compound  symmetry  method  remark  result  expt.
Al2SiO5  P42/mnm  DFT (r2SCAN)  -  rigidity modulus 16 GPa; E-modulus 45 GPa  Al2SiO5 (sillimanite, Pnma): shear modulus 91.5 GPa (single crystal, 298 K, isotropic average), Young's modulus 235.9 GPa
(0001)-oriented Li2GaGe surface  P-3m1  DFT-PBEsol  -  specific surface energy 0.40 J/m²  -
defect stannite zinc selenogallate  I-42m  hybrid DFT (HSE06)  -  volume per atom 24.3 Å³ per atom  -
CoAl2Se4  Fd-3m  r2SCAN+rVV10  -  largest site-resolved magnetic moment 2.34 Bohr magnetons; saturation magnetization 0.00 T; ferromagnetic stabilization energy relative to the lowest competing magnetic order -41 meV per magnetic atom  -
BaBe12Zn  Fm-3c  DFT (r2SCAN)  -  net magnetization 0.00 μ_B/atom  -
Ca2MnWO6  P21/c  r2SCAN+U  -  ΔH_f -2.79 eV/atom  -
HfRu5Cu2  P1  DFT (r2SCAN)  the magnetic order is undecided  net magnetization 0.01 μ_B/atom  -
NaLiBeS2  P3m1  r2SCAN+rVV10  -  compression modulus 51 GPa  -
ScCo2Pt  P4mm  PET-OMat, harmonic, on a structure that the potential relaxed and DFT didn't  -  MLIP-predicted lowest ω_opt(Γ) (< 0 if imaginary) 9 cm⁻¹; highest Γ-point phonon frequency without LO-TO splitting (machine-learning potential) 310 cm⁻¹; minimum phonon frequency over cell-doubling q-points with a machine-learned interatomic potential (negative values denote imaginary frequencies) -23 cm⁻¹; largest imaginary phonon frequency from a machine-learning potential (given as negative, 0 if none) -23 cm⁻¹; maximum phonon frequency (machine-learning potential) 310 cm⁻¹  -
CaHg2O3  C2  DFT (r2SCAN)  -  volume per atom 16.9 Å³ per atom  -
HfMnSb  F-43m  DFT (r2SCAN)  -  net magnetization 0.66 μ_B/atom  -
LaNbSn2  Pmma  DFT (r2SCAN)  -  net magnetization 0.00 μ_B/atom  -
(113)-oriented Mn2Cu surface  Fmmm  DFT (r2SCAN)  -  work function 4.47 eV  -
CoWO3(CO3)  R3  r2SCAN+U+rVV10  the magnetic order is undecided  net magnetization 0.00 μ_B/atom  -
Th2OsTe  R-3m  the RPA on the bulk modulus (on r2SCAN's orbitals)  -  bulk modulus in the random-phase approximation 91 GPa  -
SrCaRuH6  F-43m  r2SCANh  -  theoretical minimum vertical gap between the valence and conduction bands 3.54 eV; density 3.86 g/cc; E_compound − E_competing phases 12 meV/atom  -
CoGaSn2Sb3  P-1  r2SCAN+rVV10  -  volume per atom 26.5 Å³ per atom  -
NiAlSb  F-43m  DFT (r2SCAN)  -  net magnetization 0.00 μ_B/atom  -
MnFe2Sb3  P63/mcm  DFT (r2SCAN)  -  largest site-resolved magnetic moment 3.49 Bohr magnetons; saturation magnetization 0.34 T; magnitude of the spin polarization at the Fermi level 9 %; ferromagnetic stabilization energy relative to the lowest competing magnetic order -69 meV per magnetic atom  -
InTe2  Cc  r2SCAN+rVV10  -  ΔH_f -0.26 eV/atom  -
Sn3Si3Bi  P1  DFT (r2SCAN)  -  volume per atom 30.0 Å³ per atom  -
Cu3Fe3Sc5CrO15  P31m  r2SCAN+U+rVV10  -  density 4.60 g/cc; E_compound − E_competing phases 45 meV/atom  -
ZrF4  I41/amd  r2SCAN+rVV10  -  ΔH_f -4.04 eV/atom  ZrF4 (monoclinic, C2/c): formation enthalpy -1911.3 kJ/mol, or -3.9619 eV/atom (298 K)
CaZn2CoTe4  Pmn21  DFT (r2SCAN)  -  largest site-resolved magnetic moment 2.29 Bohr magnetons; saturation magnetization 0.00 T; ferromagnetic stabilization energy relative to the lowest competing magnetic order -151 meV per magnetic atom  -
LaAl3O6  Cmc21  r2SCAN+rVV10  -  ΔH_f -3.39 eV/atom  -
La2CuGaAl6  P4mm  DFT (r2SCAN)  -  ΔH_f -0.50 eV/atom  -
LaTbMgAl  F-43m  DFT (r2SCAN)  -  volume per atom 27.1 Å³ per atom  -
Ba2Sr6Ti5Re3O24  R-3  r2SCAN+U  -  volume per atom 12.4 Å³ per atom  -
FeMoO3  R-3  r2SCAN+U, by a search for non-collinear orders  -  M_tot (noncollinear) 0.00 μB per formula unit  -
LiBa2BrO6  Fm-3m  DFT (r2SCAN)  -  density 5.79 g/cc; E_compound − E_competing phases 70 meV/atom; cohesive energy per atom 3.97 eV/atom  -
Bi2ZnFe2O7  P21  r2SCAN+rVV10  -  largest site-resolved magnetic moment 3.61 Bohr magnetons; saturation magnetization 0.00 T; ferromagnetic stabilization energy relative to the lowest competing magnetic order -158.9 meV per magnetic atom  -
Fe2Al2Si3  C2/m  DFT (r2SCAN)  -  ΔH_f -0.15 eV/atom  -